DFT results

Q: What does HSE06 give for Hf on Y's site next to interstitial O in cubic Y2O3 (Ia-3) (charge 0, spin 1/2, on the Y site with 6 O at a mean 2.28 Å, about C1 symmetry, nucleus: Y with 7 O at 2.24 to 2.49 Å, 2.29 Å from the atom with the most spin) (remark: this charge is never the stable one; the isotropic part lacks core polarization)?
A: The smallest-magnitude principal value of the ⁸⁹Y hyperfine tensor is 6.49 MHz, the yttrium-89 principal hyperfine coupling of intermediate magnitude is 8.19 MHz and the ⁸⁹Y HFC principal value (largest in magnitude) is 8.78 MHz.